Task: estimate the LAK on r2SCAN geometries result for an O atom (neighbours Zn at 2.00 Å (which has 4 O), Zn at 2.00 Å (4 O), In at 2.11 Å (4 O), In at 2.16 Å (5 O); 2.52 Å from the defect) at an O vacancy holding one H (charge +1; as H on metal; the missing O was bonded to 1 In, 1 Ga and 1 Zn; nearest metals Ga at 2.0 Å, In at 2.1 Å, Zn at 2.7 Å, In at 3.1 Å and Ga at 3.4 Å) in InGaZnO4 quenched into the amorphous state at 270 K ps⁻¹ (remark: such values missed their lab check; a learned potential made the glass; the sign means little, as η is near 1).
Answer: oxygen-17 quadrupolar coupling C_Q 1.25 MHz and electric-field-gradient (EFG) asymmetry η 0.98